Simulation summary

We ran r²SCAN on SrAl$_3$ (P6$_3$/mmc) and found that its average Bader volume of Sr is 20.6 Å³ and its average Bader volume of Al is 25.5 Å³.
We ran r2SCAN+rVV10 on Ra(PF$_6$)$_2$ (P1) and found that its average Bader volume of Ra is 26.7 Å³, its average Bader volume of P is 2.2 Å³ and its average Bader volume of F is 13.8 Å³.
When YZr (Pbcm) is calculated with r²SCAN, the average Bader volume of Y is 24.7 Å³ and the average Bader volume of Zr is 32.3 Å³.
We ran r²SCAN on K$_2$Mg$_5$Sn$_3$ (I4/mmm) and found that its average Bader volume of K is 25.9 Å³, its average Bader volume of Mg is 8.6 Å³ and its average Bader volume of Sn is 64.5 Å³.
When Ba$_2$P (Pnnm) is calculated with r2SCAN+rVV10, the average Bader volume of Ba is 44.5 Å³ and the average Bader volume of P is 48.0 Å³.
When Li$_4$FeN$_2$ (lithium nitridoferrate(II)) (P$\bar{1}$) is calculated with r²SCAN, the average Bader volume of Li is 3.6 Å³, the average Bader volume of Fe is 21.8 Å³ and the average Bader volume of N is 23.8 Å³.
When Mo$_2$RhPd (P4/mmm) is calculated with r²SCAN, the average Bader volume of Mo is 13.8 Å³, the average Bader volume of Rh is 15.3 Å³ and the average Bader volume of Pd is 16.0 Å³.
We ran r²SCAN on Ca$_2$AuSi$_2$ (C2/m) and found that its average Bader volume of Ca is 14.2 Å³, its average Bader volume of Au is 29.2 Å³ and its average Bader volume of Si is 27.0 Å³.